Calculated properties

* Ti$_{3}$MoSi$_{4}$ in Pmmm, no. 47: GGA-PBEsol a-axis length 3.492 Å, lattice parameter b 4.308 Å, c 7.513 Å, D$_{calc}$ 5.171 g/cm^3, average nearest-neighbor distance 2.561 Å, minimum first-shell coordination distance d$_{min}$ of Si 2.555 Å
* PtCo$_{2}$NiB$_{4}$ in Pm, no. 6: r²SCAN volume 8.5 Å^3/atom
* hexagonal ZnSe, +2% equibiaxial strain in (0001), other strain components zero: GGA-PBE lowest q = 0 optical phonon frequency ν$_{opt}$ (minus sign if imaginary) 51.92 cm⁻¹
* Ga2PAs in R3m, on the lattice of In2PAs: PET-OMat-S (machine-learned potential) elastic stiffness coefficient c$_{44}$ 28.85 GPa, Poisson's ratio from the Hill-averaged bulk and shear moduli -0.050, polycrystalline longitudinal elastic wave velocity v$_{l}$ 3.955 km s⁻¹, aggregate shear-wave velocity V$_{S}$ 2.862 km s⁻¹, Debye temperature derived from elastic moduli 303.1 K
* CaZnO$_{2}$ in P$\bar{4}$m2, no. 115, +1.5% (001) biaxial strain: PBE0@PBE calculated energy band gap 3.28 eV
* H2SeO3 in P1: r2SCAN+D3(BJ) a-axis length 4.503 Å, lattice parameter b 5.059 Å, c 5.788 Å, D$_{calc}$ 3.363 g/cm^3, average nearest-neighbor distance 1.213 Å, minimum first-shell coordination distance d$_{min}$ of O 0.995 Å [measured: H2SeO3 (P212121): density = 3004 kg/m³ (288 K)]
* ordered Hf$_{0.5}$Ti$_{0.5}$Si$_{2}$ in Amm2, no. 38, -3.6% equibiaxial strain in (010), other strain components zero: MACE-MPA-0 (machine-learned potential) strain-induced change in total energy 49.12 meV/atom, mean in-plane stress (negative in compression) -15.29 GPa
* CoNi$_{2}$Si$_{6}$ in Immm, no. 71, -2.4% (001) biaxial strain: GGA-PBE density of states within about 0.2 eV of the Fermi energy 0.137 states/eV per atom